DFT results

## single interstitial Ru atom in a-Ta₅₀N₃₂O₁₈, seeded in the largest open-volume sites and relaxed, site-averaged
r²SCAN results
remark: a learned potential made the glass
Bader charge of Ru (at the easiest hop's saddle): -0.40 e
Bader volume of Ru (at the easiest hop's saddle): 18.8 Å³
magnetic moment of Ru (at the easiest hop's saddle): 0.0 μB
distance from Ru to its nearest atom (at the easiest hop's saddle): 2.11 Å

## Ru(0001), with a quarter layer of O in hcp hollows (2×2), surface Ru atom (bonded to 9 Ru, and to N of the adsorbate; 1.2 Å below the adsorbate-free surface's top heavy atom) beside reacted N2O (split into N2 (on Ru) and O (on Ru)), coverage 0.99 per nm²
r2SCAN on r2SCAN+rVV10 geometries results
remark: other products may be lower
Bader charge of Ru (ground state): 0.14 e
Bader charge of Ru (with the core hole, counting its charge): -0.15 e